Simulation summary

Within GGA-PBEsol, Al-substituted HfO2 in the tetragonal P42/nmc structure (12.5% of cation sites, filled layer by layer in adjacent planes normal to the polar phase's c axis) with charge-balancing vacancies on 3.12% of the O sublattice (relaxed lattice, Hf28Al4O62 simulation cell) (remark: not checked against measurements; the tetragonal cell is distorted, and is tetragonal only on average) is found to have a mean optical permittivity of 4.81.
Within CCSD(T)//ωB97X-D3(BJ), the gas-phase reaction e + C2H5Br → CH3CHBr + H⁺ + 2e (parent molecule: bromoethane) is found to have a thermochemical threshold energy at 0 K of 17.78 eV.
Within r²SCAN+rVV10, the reaction [C2H2N3]* + Hf(NMe2)4 → NMe2* + [C2H2N3]Hf(NMe2)3* (Hf(NMe2)4 = tetrakis(dimethylamido)hafnium) at a full inhibitor layer of 1,2,4-triazole (bound by triazole + OH* → C2H2N3* + H2O; 4.2 per nm²) on amorphous HfO2 with 6.7 OH per nm² (1.19 nm² cell) (remark: not checked against measurements; one patch of a glass that a learned potential made) is found to have a reaction energy (from the separated reactants to the adsorbed products) of -1.11 eV.
InGaZnO4:Hf (R3m) at a doping concentration of 7.7×10²⁰ cm⁻³ (6.25% of Ga replaced) (periodically doped crystal, Ga and Zn segregated by layer, neutral dopants, cell held at the pristine r2SCAN size and shape, no spin-orbit interaction) was studied in TASK on r²SCAN geometries (remark: the same calculation in HSE06 missed its lab check), where its optical effective mass along c (undoped host with as many electrons in rigid bands) equals 0.414 m_e and its optical effective mass perpendicular to c (undoped host with as many electrons in rigid bands) equals 0.396 m_e.
Within r²SCAN, an O atom (neighbours Ga at 1.84 Å (which has 5 O), Ga at 1.86 Å (4 O), Ga at 1.88 Å (5 O); 2.57 Å from the defect) at interstitial H (charge -1; as H on metal; nearest metals Ga at 1.6 Å, Ga at 2.8 Å, Ga at 2.9 Å, Ga at 3.0 Å and Ga at 3.2 Å) in amorphous form of Ga2O3 (remark: not checked against measurements; a learned potential made the glass; usually not the lowest form at this charge; without the cell's charged background, about 0.2 eV higher per unit of positive charge; with the core hole its sign may differ) is found to have an initial-state O 1s binding-energy shift (relative to its element's mean in the defect-free film) of -0.40 eV and an initial-state O 1s binding-energy shift (relative to the same atom without the defect) of -0.77 eV.
Within r²SCAN, an O atom (bonded to 1 In, 1 Ga and 1 Zn; 3.94 Å from the defect) at an O vacancy holding two H (charge +2; as one H on metal and a hydroxyl; the missing O was bonded to 2 In, 1 Ga and 1 Zn; nearest metals Zn at 2.0 Å, Ga at 2.1 Å, In at 2.6 Å, In at 2.7 Å and Ga at 3.3 Å) in amorphous InGaZnO4 of low density (4.75 g/cm³) (remark: such values missed their lab check; a learned potential made the glass) is found to have a quadrupole coupling C_Q of ¹⁷O of 5.62 MHz and a field-gradient asymmetry η of 0.46.
Hexafluoroacetylacetone (enol) adsorbed on amorphous Si3N4 with 4.3 NH2 and 4.3 NH per nm² (1.16 nm² cell) was studied in ωB97M-V//r²SCAN+rVV10 (remark: not checked against measurements; one patch of a glass that a learned potential made; the slab has a lower form), where its molecular adsorption energy (negative if bound) equals -0.87 eV.
Within HISS, an As vacancy near the interface of Al2O3 on cation-terminated In0.5Ga0.5As(001) (4.8 Å into the In0.5Ga0.5As from interface 2, the lower cation-terminated (001) face of In0.5Ga0.5As against Al2O3, at a site bonded to 2 Ga + 2 In, Fermi level at the VBM of In0.5Ga0.5As, against grey As) (remark: one site in one model; the defect moves or rebonds away from this site; not converged with the cell's size; not checked against measurements) is found to have a formation energy (charge -3) of 6.83 eV.
Within rev-vdW-DF2, an ordered monolayer of the thiol C6H6S (R-SH → RS* + ½ H2, R = phenyl) on W(110) (clean surface) (molecules packed at 3.54 per nm², 1 to a cell) (remark: not checked against measurements) is found to have a reaction energy per molecule (from the uncoated surface and the gas, negative if favourable) of -2.80 eV, a reaction energy per area (from the uncoated surface and the gas, negative if favourable) of -9.9 eV/nm² and a work function of the uncoated surface of 5.07 eV.
The B–H complex (B_Al–H_i) in AlN (charge -1, Cs symmetry, local vibrational mode: the 3rd highest of 5, a bend or wag of H across its bond to B) was studied in RPBE at r²SCAN's lattice, where its harmonic wavenumber equals 1436 cm-1.
Pca21-phase HfO2 with silicon on 3.12% of its cation sites and charge-uncompensated vacancies on 1.56% of its O sites (zero stress, single Hf31SiO63 SQS cell, homogeneous polarization switching with polar and spacer layers interchanged) was studied in GGA-PBEsol (remark: not checked against measurements; another path to the same state is lower), where its switching barrier equals 90.1 meV per formula unit.
An N atom (bonded to H, C and N, and to Mo of the surface) of intact adsorbed benzotriazole on adsorbate-free Mo (110) facet (coverage 0.89 × 10¹⁴ cm⁻²) was studied in RPBE ΔSCF on r²SCAN+rVV10 geometries (remark: its lab check passed, but had no case like this), where its core-level N 1s binding energy (from the Fermi level, calibrated to one measured line) equals 400.54 eV.
Within a collision-limit estimate on PBE0-D3(BJ), the gas-phase reaction Ga(thd) → Ga + thd (thd: 2,2,6,6-tetramethyl-3,5-heptanedionato) (remark: not checked against measurements) is found to have a log10 of an upper bound on the high-pressure rate constant in s⁻¹ (200 °C) of -28.3, a log10 of an upper bound on the high-pressure rate constant in s⁻¹ (300 °C) of -20.2 and a log10 of an upper bound on the high-pressure rate constant in s⁻¹ (400 °C) of -14.5.
the elementary step RhH(PF3)3* → RhH(PF3)2* + PF3* on RhAl(110) with mixed Al/Rh termination was studied in r²SCAN+rVV10//rev-vdW-DF2 (remark: the same calculation in rev-vdW-DF2 missed its lab check), where its activation barrier from the adsorbed reactant equals 0.92 eV.
The reaction Ru(tmm)(CO)3 → Ru(tmm)(CO)2* + CO (Ru(tmm)(CO)3 = tricarbonyl(trimethylenemethane)ruthenium) at a full inhibitor layer of butylphosphonic acid (bound by BuPO3H2 + H* → PC4H10O3* + H2; 5.1 per nm²), less one molecule per cell, on Si(100)-(2×1), with one H on each dimer atom (1.18 nm² cell, gas at 10 Pa) was studied in transition-state theory on optB88-vdW//r²SCAN+rVV10 (remark: not checked against measurements; from a constrained structure, not a true saddle; the final products' energy is unknown; with estimated vibrations), where its log10 of the net rate per site in s⁻¹, ignoring competing reactions (150 °C) equals -64.7, its log10 of the net rate per site in s⁻¹, ignoring competing reactions (250 °C) equals -52.2 and its log10 of the net rate per site in s⁻¹, ignoring competing reactions (350 °C) equals -43.7.
Within CCSD(T)//ωB97X-D3(BJ), the gas-phase dissociative ionization e⁻ + CF3CF=CHF → CF3CFCH⁺ (rearranged) + F + 2 e⁻ (parent molecule: (Z)-1,2,3,3,3-pentafluoropropene) is found to have a thermochemical threshold energy at 0 K of 13.15 eV.